HISS gives the Sr-H pair (Sr<sub>Hf</sub>–H<sub>i</sub>) in monoclinic hafnium(IV) oxide [P2<sub>1</sub>/c, monoclinic] (total magnetic moment 1 μB for q = -2 and 0 μB for q = -3) (remark: one charge is never the lowest (negative U); the pair isn't bound at some charges; such values missed their lab check) a Franck–Condon shift d<sub>FC</sub> in charge state -2, from the geometry of charge state -3 of 1.87 eV and a Franck–Condon shift d<sub>FC</sub> in charge state -3, from the geometry of charge state -2 of 2.33 eV. vdW-DF2 gives AlMe2Cl adsorbed on Ru(0001), with a quarter layer of O in hcp hollows (2×2) (coverage 0.99 per nm², intact) a shortest bond from adsorbate Al to surface O of 1.87 angstrom. r²SCAN gives an O atom (neighbours Ga at 1.89 Å (which has 3 O), Ga at 1.93 Å (5 O), Ga at 1.94 Å (4 O); 2.62 Å from the defect) at an O vacancy holding one H (charge 0; as H on metal; the missing O was bonded to 3 Ga; nearest metals Ga at 1.8 Å, Ga at 1.9 Å, Ga at 2.2 Å, Ga at 3.3 Å and In at 3.9 Å) in indium gallium oxide (amorphous, 1 In per 5 Ga) (remark: a learned potential made the glass; the structure isn't a minimum in HSE06; this form is never the stable one in HSE06) a N<sub>s</sub>↑ − N<sub>s</sub>↓ in the atom's PAW sphere of 0.010 electrons and an atomic p spin population (PAW sphere) of 0.046 electrons. LAK gives an O vacancy in a stack of amorphous Al2O3 between Pt(111) electrodes (3.2 Å from the electrode's outer plane at interface 1, in the amorphous Al2O3, at a site bonded to 3 Al, 9.9×10¹³ per cm²) (remark: one site in one model; the defect moves or rebonds away from this site; includes a wider rearrangement of the stack; run without spin; not checked against measurements) an E<sub>f</sub> at the electrode's E<sub>F</sub> (O<sub>2</sub> molecule reference) of 3.16 eV, a ΔE<sub>scav</sub> for O from this site to an interstitial position in the bulk-like part of the electrode (< 0 favourable) of 4.04 eV and an energy change on moving this site's O atom to the closer interface (negative if energetically favorable) of 2.24 eV. r2SCAN+rVV10 gives wurtzite-type AlN with boron substituted on 4.17% of the cation sites ((0001)-oriented film at +1% biaxial strain, single Al<sub>46</sub>B<sub>2</sub>N<sub>48</sub> special quasirandom structure) a crystal volume per cation-sublattice site of 20.61 Å^3, a c/a lattice parameter ratio of 1.578, a ⟨u⟩ of 0.3841 and an average in-plane stress (positive = tensile, negative = compressive) of 4.7 GPa. HISS gives N on C's site with added H near the interface of SiO2 on 4H-SiC(11-20) (d = 2.4 Å into 4H-SiC from interface 1) (remark: one site in one model; not checked against measurements) a H binding energy at fixed charge state q = +1 (free-atom reference, positive = bound) of 1.61 eV. PBEsol predicts that AlN (wurtzite), Mg content 25% and Zr content 25% of cation sites (zero pressure, one Al<sub>24</sub>Mg<sub>12</sub>Zr<sub>12</sub>N<sub>48</sub> SQS) (remark: the same calculation in r2SCAN+rVV10 missed its lab check) has an ε∞ (E ⊥ c) of 5.72 and an ε<sub>∞</sub> parallel to c of 6.07. HSE06 predicts that the O interstitial near the amorphous Al<sub>2</sub>O<sub>3</sub>/bixbyite In<sub>2</sub>O<sub>3</sub>(001) interface (interface 2, depth 1.9 Å into a-Al<sub>2</sub>O<sub>3</sub>, CN(Al) = 2 and CN(In) = 1 for charge +2, CN(Al) = 4 for charge -2) (remark: one site in one model; the glass itself may hold the carrier; the defect moves or rebonds away from this site; its depth differs with its charge; a lower state of another sort isn't counted; this method missed its lab check; includes rebonding) has a mass-weighted displacement ΔQ between charge states +2 and +1 of 9.2 amu^½ Å. r2SCAN+rVV10 predicts that the polar Pca2₁ phase of ZrO<sub>2</sub> with 6.25 cat.% Gd and compensating vacancies on 1.56% of O sites (zero pressure, one Zr<sub>30</sub>Gd<sub>2</sub>O<sub>63</sub> SQS) (remark: not checked against measurements) has an arithmetic mean of the Voigt and Reuss bulk moduli of 212 GPa and a modulus of rigidity (Hill average) of 97 GPa. r2SCAN-D4//ωB97X-D3(BJ) predicts that gaseous PtCl2 (name: platinum dichloride) (remark: not checked against measurements) has an ionisation energy (vertical) of 10.46 eV, an adiabatic ionisation potential (AIP) of 10.44 eV, a vertical first electron affinity of 3.13 eV, an adiabatic electron affinity EA_ad of 3.23 eV and a VDE (anion) of 3.38 eV. rev-vdW-DF2//r2SCAN+rVV10 predicts that the etch step (*Ge)(*GeH)(*Si)Si(OH) + H2O(g) + H2O(g) → (*Ge)(*GeH)Si(OH)2 + *SiH + H2O(g) (H2O breaking the Si-Si back bond, with a second H2O as the proton's relay) on (100)-oriented Si<sub>0.5</sub>Ge<sub>0.5</sub> with a 2×1 surface whose dimer atoms each carry one H (1.22 nm² surface cell, reaction at Si breaking its 2.36 Å bond, initial-state bond distances 1.66 Å (O), 2.36 Å (Si), 2.41 Å (Ge) and 2.47 Å (Ge)) (remark: r2SCAN+rVV10 missed its lab check on barriers; one random arrangement of the alloy) has an activation barrier relative to the adsorbed reactants of 1.47 eV, a transition state energy E<sub>TS</sub> referenced to the free reactants of 0.57 eV and an E<sub>a</sub>,rev (from adsorbed products) of 1.36 eV. ωB97M-V//ωB97X-D3(BJ) predicts that the gas-phase dissociative ionization e⁻ + tBuNHNH2 → NHtBu + NH2⁺ + 2 e⁻ (parent molecule: tert-butylhydrazine) has a 0 K thermochemical limit for the reaction of 13.84 eV. HSE06 on r2SCAN geometries gives an O atom (bonded to 3 Ga; 3.03 Å from the defect) at an O vacancy (charge 0; the missing O was bonded to 2 In and 2 Ga; nearest metals Ga at 1.8 Å, In at 1.8 Å, Ga at 2.2 Å, In at 2.8 Å and Ga at 3.5 Å) in indium gallium oxide (amorphous, 1 In per 2 Ga) (remark: such values missed their lab check; a learned potential made the glass; includes a lasting rearrangement of the glass; the sign means little, as η is near 1) a NQCC C_Q for ¹⁷O of 5.56 MHz. r2SCAN+rVV10 predicts that wurtzite-type AlN with indium substituted on 8.33% of the cation sites ((0001) film, +2% biaxial strain, one Al<sub>44</sub>In<sub>4</sub>N<sub>48</sub> SQS, single-domain) (remark: not checked against measurements) has an elastic stiffness constant C<sub>11</sub> of 351 GPa, an elastic stiffness constant C<sub>12</sub> of 110 GPa, an elastic stiffness constant C<sub>13</sub> of 104 GPa, an elastic stiffness constant C<sub>33</sub> of 317 GPa and an elastic stiffness constant C<sub>44</sub> of 119 GPa. r2SCAN with spin–orbit coupling + Boltzmann transport with a constant mean free path predicts that BaCu [P6<sub>3</sub>/mmc, hexagonal] (DFT-r2SCAN optimised crystal structure) (remark: not checked against measurements; without dispersion, so weakly bound layers or chains may lie too far apart) has a [ρ(B) − ρ(0)]/ρ(0) (orbital, B ⊥ J, mean of three axes, Bλ = 100 T nm) of 4.8 %, a [ρ(B) − ρ(0)]/ρ(0) (orbital, B ⊥ J, mean of three axes, Bλ = 1000 T nm) of 87 %, an orbital contribution to the longitudinal magnetoresistance at Bλ = 100 T nm, averaged over x, y and z of 1.8 % and an orbital contribution to the longitudinal magnetoresistance at Bλ = 1000 T nm, averaged over x, y and z of 24 %. RPBE//rev-vdW-DF2 predicts that the dissociation of adsorbed TiF<sub>2</sub> into adsorbed TiF and F on the Si/Ti-terminated Ti<sub>5</sub>Si<sub>3</sub>(0001) surface (remark: this method puts whole depositions too far uphill; its magnetic state may differ from rev-vdW-DF2's; the program warned about an electronic state) has a reaction energy with each species adsorbed separately of -0.18 eV. rev-vdW-DF2 predicts that β-brass (CuZn) (remark: has imaginary modes) has a minimum Cu-Cu distance of 2.947 angstrom, a minimum Cu-Zn distance of 2.552 angstrom and a minimum Zn-Zn distance of 2.947 angstrom. r2SCAN+rVV10 predicts that a freestanding (011)-oriented ZrO<sub>2</sub> thin film 8 cation layers thick, cut from the ferroelectric orthorhombic Pca2_1 phase (c is the polar axis, O adatoms bound as peroxide, 3 per 38 Å² on each surface) (remark: not checked against measurements; includes the effect of the field from its faces' net charge) has a surface excess stress per side of the slab, parallel to the 5.27 Å cell axis (negative if compressive) of -1.85 N/m, a half the slab's total excess 2D stress perpendicular to the 5.27 Å lattice vector (tensile positive) of 0.47 N/m and a magnitude of the excess shear force per unit length per face along the 5.27 Å cell edge of 0.17 N/m. HSE06 (relaxed in HSE06) gives F on O's site in amorphous Ga-Zn oxide (Ga:Zn = 1:5) (at an O site originally bonded to Zn at 1.93 Å, Zn at 1.95 Å, Zn at 1.95 Å, Zn at 2.02 Å, Fermi level at the conduction band minimum, against ½F2 and ½O2) (remark: a learned potential made the glass; not checked against measurements; one site in one model; the ion has left its site, so it's more like an interstitial near a neutral vacancy) a defect formation energy, q = -1 of 0.19 eV. r2SCAN with HSE06 band edges gives a B interstitial in ordered Hf<sub>0.5</sub>Zr<sub>0.5</sub>O<sub>2</sub> [P2<sub>1</sub>, monoclinic] (ordered phase of the alloy) (remark: a lower state may be missing) a zero-phonon line for hole capture in charge state +1 of 3.82 eV, an E<sub>rel</sub> (h⁺ capture at q = +1) of 1.47 eV and an emission FWHM at room temperature for hole capture in charge state +1 of 0.86 eV. r2SCAN on r2SCAN+rVV10 geometries gives the reaction Hf-O + HF → Hf-F + H-O of one molecule with one Hf-O bond in a-Hf<sub>2</sub>Si<sub>2</sub>O<sub>5</sub>N<sub>2</sub> (at one 1.89 Å bond picked as typical, with the attacked Hf bonded to 3 O and 2 N, and the leaving O to 1 Si and 1 Hf at an angle of 157° to the bond) (remark: barely checked against measurements; a learned potential made the glass; probably about 0.2 eV too low, to judge by coupled cluster on molecules; the search is unsure in glasses with a metal; the attacked bond doesn't fully break) an energy of the transition state with respect to the separated reactants (free molecule and glass) of 0.50 eV and an E<sub>act</sub> with respect to the molecule's most favorable state next to the bond of 0.93 eV. rev-vdW-DF2 on r2SCAN+rVV10 geometries predicts that the reaction Si-CH3 + H2 → Si-H + CH4 of one molecule with one Si-CH3 bond in porous organosilicate glass (SiCOH) with two methyl groups to three Si (modelled as Si27C18O45H54) (at one 1.83 Å bond picked for a low product, with the attacked Si bonded to 3 O and 1 C, and the leaving C to 3 H and 1 Si at angles of 110°, 110° and 111° to the bond) (remark: not checked against measurements; the glass is a bond-switching model) has an energy of the unreacted molecule adjacent to the bond vs. the isolated molecule and guest-free glass of 0.35 eV. LC-ωPBE-D3(BJ)/SMD//B3LYP-D4 predicts that Si–H bond cleavage by aqueous H<sub>3</sub>PO<sub>4</sub> in Si(OSiH<sub>3</sub>)<sub>3</sub>-H (a cluster model of the native oxide on Si) (microsolvated by 3 extra waters, 1 mol/L etchant, associative route) (remark: this method missed its lab check) has a ΔG‡(25 °C, largest rise from reactants or any earlier minimum) of 106.2 kJ/mol and a lg(k/s⁻¹) per bond from Eyring theory at 25 °C and c(etchant) = 1 mol/L of -5.8. r2SCAN+rVV10 predicts that the reaction N-H* + HfCl4 → N-HfCl3* + HCl at a full inhibitor layer of butyltrihydroxysilane (bound by Si(nBu)(OH)3 + NH2* → SiC4H11O3* + NH3; 3.4 per nm²), less one molecule per cell, on amorphous Si<sub>3</sub>N<sub>4</sub> with surface densities of 4.3 NH<sub>2</sub> and 4.3 NH per nm² (1.16 nm² surface unit cell) (remark: not checked against measurements; its edge-sharing tetrahedra may be unusually reactive; one patch of a glass that a learned potential made; the reference layer relaxed to a lower form; the separated products may be too high; the slab has a lower form) has a reaction energy including product desorption, relative to the separated reactants of 0.60 eV.